Calculated properties

| Compound | Space group | System | expt. | Method | Calculated band gap [eV] |
|---|---|---|---|---|---|
| SnGa$_{5}$Ti$_{4}$ | No. 83 | - | - | HSEsol | 0.0 |
| LuWO4 | P2/c | (010) surface, 5.5 Å film | - | HSE03 | 0.0 |
| Al$_{5}$NiPtBa | No. 44 | - | - | DFT-HSE06 | 0.0 |
| Cu$_{6}$Ni$_{5}$ | No. 12 | - | - | DFT (LDA) | 0.0 |
| NbScSi(100) surface | No. 129 | 3.8 Å thick film | - | DFT-HSE06 | 0.0 |
| Mo$_{4}$Nb | - | (010) slab, t$_{film}$ ≈ 9 Å, surface ∥ parent {110}_cubic | - | DFT-HSE06 | 0.0 |
| NiPt$_{2}$CoFe$_{4}$(110) surface | No. 99 | 3.8 Å thick film | - | PBEsol+DMFT | 0.0 |
| Yb$_{5}$Si$_{3}$(10$\bar{1}$1) surface | No. 193 | 7.1 Å thick film | - | DFT-HSE06 | 0.0 |
| Mg$_{2}$Si(100) surface | No. 129 | 10.3 Å thick film | bulk Mg2Si (antifluorite, Fm-3m): band gap 0.77 eV (0 K) | sX-LDA | 0.0 |
| Ti3Co2Cu | P4/mmm | - | - | DFT-r2SCAN | 0.0 |
| SbAgSe$_{2}$ | No. 166 | - | SbAgSe2 (Fm-3m): band gap 0.58 eV (298 K) | DFT-HSE06 | 0.3 |
| Tl$_{2}$S$_{2}$Te | No. 36 | - | - | DFT-r2SCAN | 0.6 |
| Ga$_{2}$Ta$_{3}$Zr | No. 42 | - | - | DFT-r2SCAN | 0.0 |
| Mo$_{2}$WTa(110) surface | No. 123 | 6.7 Å thick film | - | r2SCAN+SOC | 0.0 |
| AuCsF$_{6}$(11$\bar{2}$0) surface | No. 166 | 16.1 Å thick film | - | DFT-HSE06 | 4.6 |
| Rh$_{2}$SrAs$_{2}$(001) surface | No. 14 | 16.7 Å thick film | - | HSE12s | 0.0 |